Task: estimate the r²SCAN result for Ga₂MgGeN₄ (Pmn2₁) (temperature: 300).
Answer: max. principal κL (300 K, BTE, r2SCAN) 97.59 W m⁻¹ K⁻¹, κL (avg., isotopically pure, 300 K, r2SCAN-BTE) 100.36 W m⁻¹ K⁻¹, fractional four-phonon contribution to the inverse lifetime of heat-carrying phonons at room temperature from Boltzmann transport theory at the r2SCAN level 2.5 %, phonon mean-free-path at a normalised accumulated thermal conductivity of 0.5 at room temperature (Peierls–Boltzmann equation, r²SCAN) 470.3 nm, lattice contribution to the thermal conductivity along a at room temperature (Boltzmann transport, r2SCAN functional) 92.17 W m⁻¹ K⁻¹ and phonon thermal conductivity along b at room temperature from r²SCAN Boltzmann transport calculations 89.89 W m⁻¹ K⁻¹

Q: What does r²SCAN give for monoclinic double perovskite TaDySr₂O₆ (temperature: 300)?
A: The max. principal κL (300 K, BTE, r2SCAN) is 3.21 W m⁻¹ K⁻¹, the κL (avg., isotopically pure, 300 K, r2SCAN-BTE) is 3.11 W m⁻¹ K⁻¹, the fractional four-phonon contribution to the inverse lifetime of heat-carrying phonons at room temperature from Boltzmann transport theory at the r2SCAN level is 12.1 %, the phonon mean-free-path at a normalised accumulated thermal conductivity of 0.5 at room temperature (Peierls–Boltzmann equation, r²SCAN) is 20.4 nm, the lattice contribution to the thermal conductivity along a at room temperature (Boltzmann transport, r2SCAN functional) is 2.96 W m⁻¹ K⁻¹ and the phonon thermal conductivity along b at room temperature from r²SCAN Boltzmann transport calculations is 3.18 W m⁻¹ K⁻¹.

Task: estimate the r²SCAN result for chalcopyrite BeSiAs₂ (I-42d).
Answer: max. principal κL (300 K, BTE, r2SCAN) 124.89 W m⁻¹ K⁻¹ and increase in κL from natural abundance to isotopically pure at room temperature in r2SCAN 1.0 %

Task: estimate the r²SCAN+rVV10 result for AlBe₄Ir (F-43m) (temperature: 300, grain: 20).
Answer: max. principal κL (300 K, BTE, r2SCAN) 30.30 W m⁻¹ K⁻¹, κL (avg., isotopically pure, 300 K, r2SCAN-BTE) 30.42 W m⁻¹ K⁻¹, fractional four-phonon contribution to the inverse lifetime of heat-carrying phonons at room temperature from Boltzmann transport theory at the r2SCAN level 2.4 %, phonon mean-free-path at a normalised accumulated thermal conductivity of 0.5 at room temperature (Peierls–Boltzmann equation, r²SCAN) 122.8 nm, lattice contribution to the thermal conductivity along a at room temperature (Boltzmann transport, r2SCAN functional) 30.30 W m⁻¹ K⁻¹ and phonon thermal conductivity along b at room temperature from r²SCAN Boltzmann transport calculations 30.30 W m⁻¹ K⁻¹

Q: What does r²SCAN+rVV10 give for BeMgSe₂ (P-4m2) (temperature: 300, grain: 20)?
A: The max. principal κL (300 K, BTE, r2SCAN) is 27.66 W m⁻¹ K⁻¹, the κL (avg., isotopically pure, 300 K, r2SCAN-BTE) is 27.82 W m⁻¹ K⁻¹, the fractional four-phonon contribution to the inverse lifetime of heat-carrying phonons at room temperature from Boltzmann transport theory at the r2SCAN level is 8.0 %, the phonon mean-free-path at a normalised accumulated thermal conductivity of 0.5 at room temperature (Peierls–Boltzmann equation, r²SCAN) is 87.2 nm, the lattice contribution to the thermal conductivity along a at room temperature (Boltzmann transport, r2SCAN functional) is 27.66 W m⁻¹ K⁻¹ and the phonon thermal conductivity along b at room temperature from r²SCAN Boltzmann transport calculations is 27.66 W m⁻¹ K⁻¹.

Q: What does r²SCAN give for γ-yttrium disilicate?
A: The max. principal κL (300 K, BTE, r2SCAN) is 6.57 W m⁻¹ K⁻¹ and the ratio of lattice thermal conductivity to coefficient of linear thermal expansion at room temperature (r2SCAN) is 3.71 MW/m.

Task: estimate the r²SCAN result for Li₂SiO₃ (lithium metasilicate) (Cmc2₁) (temperature: 300).
Answer: max. principal κL (300 K, BTE, r2SCAN) 15.86 W m⁻¹ K⁻¹, κL (avg., isotopically pure, 300 K, r2SCAN-BTE) 13.50 W m⁻¹ K⁻¹, fractional four-phonon contribution to the inverse lifetime of heat-carrying phonons at room temperature from Boltzmann transport theory at the r2SCAN level 7.0 %, phonon mean-free-path at a normalised accumulated thermal conductivity of 0.5 at room temperature (Peierls–Boltzmann equation, r²SCAN) 46.5 nm, lattice contribution to the thermal conductivity along a at room temperature (Boltzmann transport, r2SCAN functional) 11.24 W m⁻¹ K⁻¹ and phonon thermal conductivity along b at room temperature from r²SCAN Boltzmann transport calculations 12.84 W m⁻¹ K⁻¹

Task: estimate the r²SCAN result for Tl₂AlTiAs₃O₁₂ (P2₁3) (temperature: 300).
Answer: max. principal κL (300 K, BTE, r2SCAN) 1.18 W m⁻¹ K⁻¹, κL (avg., isotopically pure, 300 K, r2SCAN-BTE) 1.18 W m⁻¹ K⁻¹, fractional four-phonon contribution to the inverse lifetime of heat-carrying phonons at room temperature from Boltzmann transport theory at the r2SCAN level 20.7 %, phonon mean-free-path at a normalised accumulated thermal conductivity of 0.5 at room temperature (Peierls–Boltzmann equation, r²SCAN) 0.9 nm, lattice contribution to the thermal conductivity along a at room temperature (Boltzmann transport, r2SCAN functional) 1.18 W m⁻¹ K⁻¹ and phonon thermal conductivity along b at room temperature from r²SCAN Boltzmann transport calculations 1.18 W m⁻¹ K⁻¹

Task: estimate the r²SCAN+rVV10 result for Hg2GaTe3I (Cm) (temperature: 300).
Answer: max. principal κL (300 K, BTE, r2SCAN) 0.73 W m⁻¹ K⁻¹, κL (avg., isotopically pure, 300 K, r2SCAN-BTE) 0.63 W m⁻¹ K⁻¹, fractional four-phonon contribution to the inverse lifetime of heat-carrying phonons at room temperature from Boltzmann transport theory at the r2SCAN level 22.9 %, phonon mean-free-path at a normalised accumulated thermal conductivity of 0.5 at room temperature (Peierls–Boltzmann equation, r²SCAN) 31.3 nm, lattice contribution to the thermal conductivity along a at room temperature (Boltzmann transport, r2SCAN functional) 0.70 W m⁻¹ K⁻¹ and phonon thermal conductivity along b at room temperature from r²SCAN Boltzmann transport calculations 0.48 W m⁻¹ K⁻¹

Task: estimate the r²SCAN result for rutile germanium dioxide.
Answer: max. principal κL (300 K, BTE, r2SCAN) 62.27 W m⁻¹ K⁻¹

Q: What does r²SCAN give for coesite (silica) (temperature: 300)?
A: The max. principal κL (300 K, BTE, r2SCAN) is 10.38 W m⁻¹ K⁻¹, the κL (avg., isotopically pure, 300 K, r2SCAN-BTE) is 8.45 W m⁻¹ K⁻¹, the fractional four-phonon contribution to the inverse lifetime of heat-carrying phonons at room temperature from Boltzmann transport theory at the r2SCAN level is 16.0 %, the phonon mean-free-path at a normalised accumulated thermal conductivity of 0.5 at room temperature (Peierls–Boltzmann equation, r²SCAN) is 29.8 nm, the lattice contribution to the thermal conductivity along a at room temperature (Boltzmann transport, r2SCAN functional) is 9.13 W m⁻¹ K⁻¹ and the phonon thermal conductivity along b at room temperature from r²SCAN Boltzmann transport calculations is 6.47 W m⁻¹ K⁻¹.
Experimentally, SiO2 (hexagonal) has a thermal conductivity of 6.8 W/(m K) (in the basal plane, 298 K).

Task: estimate the r²SCAN+rVV10 result for Au₂SbAsTe₂ (Cc) (temperature: 300).
Answer: max. principal κL (300 K, BTE, r2SCAN) 3.37 W m⁻¹ K⁻¹, κL (avg., isotopically pure, 300 K, r2SCAN-BTE) 2.53 W m⁻¹ K⁻¹, fractional four-phonon contribution to the inverse lifetime of heat-carrying phonons at room temperature from Boltzmann transport theory at the r2SCAN level 8.9 %, phonon mean-free-path at a normalised accumulated thermal conductivity of 0.5 at room temperature (Peierls–Boltzmann equation, r²SCAN) 43.8 nm, lattice contribution to the thermal conductivity along a at room temperature (Boltzmann transport, r2SCAN functional) 3.07 W m⁻¹ K⁻¹ and phonon thermal conductivity along b at room temperature from r²SCAN Boltzmann transport calculations 1.37 W m⁻¹ K⁻¹